Simulation summary

* gas-phase silylation Ir(EtCp)(CO)2 + SiH4 → Ir(SiH3)(CO)2 + EtCpH, EtCpH: 1-ethylcyclopentadiene: ωB97X-D3(BJ) entropy change at 298 K and 1 bar from the separated reactants to the singlet activated complex of step 1 of 2 -148.3 J/(mol K), zero-point energy contribution to the transition-state enthalpy relative to the separated reactants (singlet pathway, step 1 of 2) 1.4 kJ/mol
* gas-phase reaction (EtCp)Rh(CO)₂ + CH3CH2OH → Rh(CH3CH2O)(CO)2 + EtCpH, EtCpH: 1-ethylcyclopentadiene: r²SCAN-D4//ωB97X-D3(BJ) (remark: the same calculation in ωB97M-V missed its lab check on activation energies; the saddle lies below the separated products) enthalpy of activation at 298 K (singlet pathway, from separated reactants) 71.0 kJ/mol
* W in Im-3m, Y on W's site at the 1/2⟨111⟩ 71° mixed dislocation, Burgers vector 1/2⟨111⟩, line along ⟨111⟩, glide plane (110), one defect per 8.2 Å of line: GGA-PBEsol Y nearest-neighbour distance at the dislocation core 2.79 angstrom, Löwdin charge on Y at the dislocation core -0.30 e, separation between the most favourable binding site and the centre of the dislocation core 2.3 angstrom, excess Voronoi volume of its most stable site in the clean dislocation core 13.0 %
* tungsten carbide (W2C) in #162, Sn in solid solution, rich limits set by the pure elements or spontaneous vacancies, ignoring other compounds: RPBE on r²SCAN geometries (remark: not checked against measurements; a lower, disordered structure isn't counted; this route is in doubt) equilibrium activation energy for diffusion by the interstitial mechanism, relative to its most stable site (W-rich limit) 5.62 eV, equilibrium activation energy for diffusion by the interstitial mechanism, relative to its most stable site (C-rich limit) 5.68 eV